First-principles data

According to HSE06, wurtzite-type Ga0.75Sc0.25N containing O at 12.5% of anion sites and charge-balancing cation vacancies at 4.17% of cation sites (zero stress, single Ga34Sc12N42O6 SQS, monodomain state) (remark: the same calculation in r2SCAN+rVV10 missed its lab check) has a piezoelectric charge constant d33 of 8.3 pm/V, a piezoelectric charge constant d31 of -3.1 pm/V, a piezoelectric charge constant d15 of -2.8 pm/V and a thin-film piezoelectric coefficient d33,f along c, substrate-clamped of 5.66 pm/V.

According to dielectric-dependent range-separated hybrid r2SCAN, substitutional Cu on the W site in freestanding 2H-WSe2 monolayer (remark: such values missed their lab check) has a (0/+1) level relative to the valence band maximum of 0.44 eV, a (0/+1) level's depth below the conduction band minimum of 2.14 eV, a Fermi-level position of the +1/0 charge-state transition, with the vacuum level as zero of -5.33 eV, a (-1/0) level relative to the valence band maximum of 1.40 eV, a (-1/0) level's depth below the conduction band minimum of 1.18 eV and a Fermi-level position of the 0/-1 charge-state transition, with the vacuum level as zero of -4.37 eV.

According to transition-state theory on ωB97M(2)//ωB97M-V, the gas-phase reaction Ta(NEt)Et3 → Ta(NEt)HEt2 + C2H4 (remark: not checked against measurements; the saddle lies below the separated products) has a log10 of the high-pressure-limit rate constant in s⁻¹ at 200 °C of -1.1, a log10 of the high-pressure-limit rate constant in s⁻¹ at 300 °C of 1.2 and a log10 of the high-pressure-limit rate constant in s⁻¹ at 400 °C of 2.8.

According to r2SCAN + a Boltzmann size-effect model, L21 AgAuZn2 ((110)-oriented single crystal, current direction [1-10], completely diffuse boundary scattering at the surfaces) (remark: not checked against measurements; its bulk resistivity comes from a calculation that missed its lab check) has a thin-film resistivity at 295 K and 5 nm thickness of 12.6 uOhm cm, a thin-film resistivity at 295 K and 10 nm thickness of 9.72 uOhm cm and a thin-film resistivity at 295 K and 20 nm thickness of 8.08 uOhm cm.

According to r2SCAN-D4//ωB97X-D3(BJ), the gas-phase reaction between RuOF4 and HCl yielding the addition product Ru(OH)ClF4 (remark: not checked against measurements; spin-contaminated) has an enthalpy of reaction at 298 K of 18.6 kJ/mol.

According to harmonic transition-state theory on optB88-vdW//rev-vdW-DF2, the reaction HMe-amd* → Me-amd* + H* on Ru/Si-terminated CsCl-type RuSi(110) (HMe-amd: N,N'-dimethylacetamidine, Me-amd: N,N'-dimethylacetamidinate) (remark: the same calculation in rev-vdW-DF2 missed its lab check on barriers) has a log10 of the forward rate constant in s⁻¹ at 200 °C of 7.6, a log10 of the forward rate constant in s⁻¹ at 300 °C of 8.4, a log10 of the forward rate constant in s⁻¹ at 400 °C of 9.0, a log10 of the reverse rate constant in s⁻¹ at 300 °C, per site at unit coverages of 5.3 and a log10 of the reactive sticking coefficient at 300 °C of 0.0.

At the transition-state theory on optB88-vdW//r2SCAN+rVV10 level, the reaction HfCpCl3 → C5H4Cl3Hf* + H* (by C-H scission; HfCpCl3 = trichloro(cyclopentadienyl)hafnium) at a full inhibitor layer of acetic acid (bound by AcOH → C2H3O2* + ½ H2; 7.6 per nm²) on Ru(0001) (clean surface) (surface cell area 1.57 nm², p = 10 Pa) (remark: not checked against measurements; a surface atom is drawn up, over an unknown barrier; from a constrained structure, not a true saddle; the final products' energy is unknown; the inhibitors move aside, over an unknown barrier; with estimated vibrations) shows a common logarithm of the net per-site reaction rate in s⁻¹ at 150 °C, competition from other reactions ignored of -68.7, a common logarithm of the net per-site reaction rate in s⁻¹ at 250 °C, competition from other reactions ignored of -56.0 and a common logarithm of the net per-site reaction rate in s⁻¹ at 350 °C, competition from other reactions ignored of -47.3.

At the r2SCAN+rVV10 level, AlN(10-10), with one NH2 on each top Al and one H on each top N, after adsorbing 8.6 HCl per nm² (surface unit cell of 0.93 nm²) shows an avg. Bader partial charge, added H on 1 N of 0.47 e and an average H-N distance for added H with 1 bonded N neighbors of 1.035 angstrom.

At the PBEsol level, Ga-substituted wurtzite Al0.83Sc0.17N (33.3% cation-site substitution) (cell relaxed to zero stress, single Al24Ga16Sc8N48 SQS, lowest-energy polarization inversion path found with no imposed uniformity, 48 f.u.) (remark: not checked against measurements) shows a polarization switching barrier of 89.5 meV per formula unit.

At the r2SCAN with semicore states level, a Ga atom (bonded to 5 O at 1.85 to 2.13 Å) in non-crystalline Ga-Zn oxide of metal composition Ga:Zn = 5:1 (melt-quench model no. 1, without defects) (remark: such values missed their lab check; a learned potential made the glass) shows a ⁷¹Ga NMR quadrupolar coupling parameter C_Q of 13.3 MHz.

At the r2SCAN level, Co on the B site in cubic BAs [#216] (lowest-energy configuration for each charge state) (remark: not checked against measurements) shows a V_rel (q = 0) of 10.4 Å^3, a (dE_f/dε_∥)_min over orientations, (001) biaxial strain, tension positive, q = 0 of -224 meV/%, a max. slope of formation energy vs. (001) biaxial tensile strain across orientational variants of the defect, charge 0 of -99 meV/%, a strain derivative of the defect formation energy for uniaxial stress along [110] (tensile strain positive), charge state 0, minimum over defect orientations of -110 meV/% and a highest slope of formation energy vs. tensile strain among defect orientations, uniaxial stress along [110], charge 0 of -48 meV/%.

At the ωB97M-V//ωB97X-D3(BJ) level, the SnCl2(OCH2CF3) + Cl⁺ dissociation channel of isolated SnCl3(OCH2CF3)⁺ (remark: not checked against measurements) shows a reaction energy for dissociation at 0 K of 6.06 eV.

According to r2SCAN with HSE06 band edges, Mo on Al's site in MgAl2O4 spinel [Fd-3m] (with the pure elements as reservoirs) (remark: not checked against measurements) has a formation energy with the Fermi level at midgap of 4.79 eV and a stable charge state q at midgap EF of 0.00 e.

According to HSE06+D3(BJ)//r2SCAN+rVV10, a single Ir adatom on Si(100)-(2×1), with one Cl on each dimer atom (including any reaction with the surface) (remark: the same calculation in r2SCAN+rVV10 missed its lab check; an atom lies within the surface; it reacts with the surface, and a lower structure may well be missing) has an Eb = E_slab + E_atom − E_slab+atom of 5.66 eV.

According to optB88-vdW//rev-vdW-DF2, Al(EtCp)Cl2 adsorbed on Al/Ir-terminated IrAl(110) (remark: the same calculation in rev-vdW-DF2 missed its lab check on binding energies) has a harmonic-oscillator adsorption free energy at 10 Pa, 200 °C of -1.45 eV, a harmonic-oscillator adsorption free energy at 10 Pa, 300 °C of -1.14 eV and a harmonic-oscillator adsorption free energy at 10 Pa, 400 °C of -0.83 eV.

According to HSE06 on r2SCAN+rVV10 geometries, wz-AlN with B on 8.33% of all cation sites, ordered into alternate cation layers along c (Al44B4N48 supercell, cell shape and volume relaxed to zero stress) (remark: this method missed its lab check) has a calculated E_gap (counting any defect levels) of 5.7 eV.

At the RPBE + transition-state theory with r2SCAN vibrations level, tetragonal hafnium silicide Hf2Si [#140] (Si-rich by 0.2 at.%) (remark: the same calculation in r2SCAN missed its lab check on diffusion in compounds; a lower path may exist) shows an Ea(Hf, ∥ c, 300 °C) for net transport, non-tracer of 3.88 eV, a base-10 logarithm of the net-transport diffusion coefficient of hafnium along [001], as distinct from its tracer value, in cm²/s at 100 °C of -56.5, a base-10 logarithm of the net-transport diffusion coefficient of hafnium along [001], as distinct from its tracer value, in cm²/s at 300 °C of -38.3 and a base-10 logarithm of the net-transport diffusion coefficient of hafnium along [001], as distinct from its tracer value, in cm²/s at 400 °C of -33.2.

According to PBEsol, O on C's site in a stack of monoclinic HfO2(001) between Ti3AlC(001) electrodes (2.1 Å into the electrode, measured from interface 1, bonded to 6×Ti, 7.5×10¹³/cm²) (remark: one site in one model; the oxide holds a little charge at the Fermi level; only its sign was checked against measurements) has a change in electron barrier height, ΔΦB,n (positive = higher EWF) of 0.01 eV.

At the transition-state theory on r2SCAN+rVV10 level, the reaction [C4H12NSi]* + Ru(cymene)(chd) → [C4H12NSi]Ru(cymene)* + chd (Ru(cymene)(chd) = (1,3-cyclohexadiene)(p-cymene)ruthenium) at a full inhibitor layer of bis(dimethylamino)dimethylsilane (bound by SiMe2(NMe2)2 + H* → SiC4H12N* + C2H7N; 0.7 per nm²) on SiOCH model surface of methylated a-SiO2 (2.8 Si-CH3/nm², 1.4 OH/nm²) (surface cell area 1.45 nm², p = 10 Pa) (remark: not checked against measurements; from a constrained structure, not a true saddle; one patch of a glass that a learned potential made; the products lie above the transition state; the slab may have a lower form; the top may be a constrained point on the way into the layer; with estimated vibrations) shows a common logarithm of the net per-site reaction rate in s⁻¹ at 150 °C, competition from other reactions ignored of -26.3, a common logarithm of the net per-site reaction rate in s⁻¹ at 250 °C, competition from other reactions ignored of -21.3 and a common logarithm of the net per-site reaction rate in s⁻¹ at 350 °C, competition from other reactions ignored of -17.9.

At the RPBE//r2SCAN+rVV10 level, the etch step *Hf + *OH + HF(g) + H2O(g) → *Hf-F + H2O(g) + H2O(g) (HF turning OH into H2O, with H2O as the proton's relay) on hydroxylated m-HfO2 (001) surface, bridging OH density 7.6 nm⁻² (surface unit cell of 1.06 nm²) (remark: not checked against measurements; a lower path may exist; the barrier may be largely the molecule's release from another site) shows an activation energy Ea, referenced to the adsorbed state of -0.06 eV, a transition state energy with respect to the separated reactants of -0.58 eV and a barrier for the reverse step, starting from the adsorbed products of 0.31 eV.

According to optB88-vdW on rev-vdW-DF2 geometries, an ordered monolayer of the alkyne C20H38 (R-C≡CH → RCC* + ½ H2, R = octadecyl) on adsorbate-free Cu(100) surface (molecules packed at 4.51 per nm², 2 to a cell) (remark: not checked against measurements) has a grafting energy per molecule from the vapour onto the ungrafted surface (favourable when negative) of -3.02 eV.

At the r2SCAN level, the 24 Ga atoms in am-InGaZnO4 (melt-quench model no. 6, without defects) (remark: such values missed their lab check; a learned potential made the glass) shows an absolute gallium-71 quadrupolar coupling C_Q averaged over all gallium atoms of 15.0 MHz, an average magnitude of C_Q(⁷¹Ga) for the 10 Ga atoms bonded to 4 O of 14.0 MHz and an average magnitude of C_Q(⁷¹Ga) for the 12 Ga atoms bonded to 5 O of 16.3 MHz.

According to ωB97M-V//ωB97X-D3(BJ), gaseous AsMe2(NCO) (name: (isocyanato)dimethylarsine) has an As 4p character of the vertically ionized orbital of 46 %, a N 2p character of the vertically ionized orbital of 15 %, a C 2p character of the vertically ionized orbital of 13 %, an As 4s character of the vertically ionized orbital of 13 %, an O 2p character of the vertically ionized orbital of 6 % and a H 1s character of the vertically ionized orbital of 5 %.

At the ωB97M-V//PBE0-D3(BJ) in PySCF level, the gas-phase reaction ZnCl(OiPr) → ZnHCl + Me2CO (remark: not checked against measurements) shows a reaction enthalpy at 298 K of 66.7 kJ/mol.